With DFT (r2SCAN), we obtain for SrCaMgPAs (space group Cmc21) (at 0.5 GPa) a calculated bandgap energy of 1.5 eV.
With hybrid DFT (HSE06), we obtain for monoclinic AgCu₂Au₃ (space group C2/m, #12) a calculated bandgap energy of 0.0 eV.
Calculations on rhombohedral AsGa₂Al₂N₅ (space group R3m, #160) with DFT (PBEsol) yield a near-Fermi-level density of states (DOS, window half-width ≈ 0.2 eV) of 0.435 states/eV per atom.
Calculations on PdTeO3 (space group P21/m) (-0.5% biaxial strain in the (001) plane) with GW (G0W0 from r²SCAN) yield a calculated min. direct gap of 2.056 eV.
Calculations on BaIrSiO6 (space group P312) with DFT (PBEsol) yield a near-Fermi-level density of states (DOS, window half-width ≈ 0.2 eV) of 0.617 states/eV per atom, a spin polarization ratio near the Fermi energy of 28.69 % and a maximum site-projected spin moment of 0.566 μ_B.
With Stillinger-Weber (force field), we obtain for Hg3ZnSTe3 (space group R3m) (+1.2% biaxial strain in the (11-20) plane) a volume of 30 A^3/atom.
Calculations on tetragonal InAg₂BO₄ (space group I4̄, #82) with DFT (LDA) (remark: doubtful: it includes the strain energy of another functional's geometry) yield a formation energy of -1.4 eV atom⁻¹.
Calculations on monoclinic ZnPtPdSc₂ (space group Cm, #8) with HISS yield a volume of 18 A^3/atom.
Calculations on Hf2TiSiC4 (space group P3m1) with DFT (PBEsol) yield a calculated min. direct gap of 0.967 eV.
Calculations on orthorhombic SiSSe (space group Ima2, #46) with r²SCAN+rVV10 yield an energy relative to the C2/m phase of 3.35 meV atom⁻¹.
With DFT (PBEsol), we obtain for Y2Sc2Se3S (space group Pm) (-3% biaxial strain in the (001) plane) (remark: without LO-TO splitting) a highest optical phonon frequency at Γ of 342 cm-1.
With rVV10, we obtain for Al4AsS3 (space group I4/mmm) (+3.6% uniaxial strain along [001], other dimensions held) a near-Fermi-level density of states (DOS, window half-width ≈ 0.2 eV) of 0.327 states/eV per atom.